First-principles data

| crystal | system | functional | remark | thermodynamic charge-state transition energy (0/-2) measured from the valence band top of amorphous InGaZnO₄ [eV] |
|---|---|---|---|---|
| near-interfacial O_i defect in an a-SiO₂/a-InGaZnO₄ stack | in the amorphous InGaZnO₄ layer, 4.7 Å away from interface 1, +2 state bound to 1 In + 1 O + 1 Zn, -2 state to 1 Ga + 1 In + 1 Zn | r2SCAN | one site in one model; the glass itself may hold the carrier; not converged with the cell's size; the same calculation in HSE06 missed its lab check | 0.92 |